Computed values

Formula & Space group & System & Method & Result \\
\hline
C$_4$N$_5$S$_3$ & P$\bar{1}$, no. 2 & at 3 GPa & BEEF-vdW & DOS near E$_F$ (about ±0.4 eV) 0.160 states/eV per atom \\
Sc$_6$AsP$_2$Sb$_3$ & C2/m, no. 12 & -1.5% biaxial strain in the (010) plane, other dimensions held & r²SCAN & DOS near E$_F$ (about ±0.4 eV) 0.193 states/eV per atom; strain energy E$_s$ 6.569 meV atom⁻¹; average in-plane stress (tensile positive) -3.234 GPa \\